crystal; symmetry; case; theory; ρ_ab (phonon-limited, 300 K) [μΩ-cm]; ρ_c (phonon-limited, 300 K) [μΩ-cm]; electron-phonon coupling constant λ; electron mean free path λ (300 K) [nm]
HfZrGeN; P-6m2; on the lattice of HfZrSnN; PBEsol; 20.12; 59.13; 0.645; 4.947